RbCu<sub>2</sub>TaS<sub>4</sub> (Ama2) by HSE06 → calculated energy band gap 3.1 eV
BN (P-6m2) by HSE06 → calculated energy band gap 5.3 eV; vs expt.: BN (phase not stated): band gap 6.4 eV (300 K, indirect)
ZrSeS (P3m1) by HSE06 → calculated energy band gap 1.3 eV; vs expt.: ZrSeS (P-3m1): band gap 1.46 eV (single crystal, n-type, approximate)
LiMgPd<sub>2</sub> (P4/mmm) by r²SCAN → calculated energy band gap 0.0 eV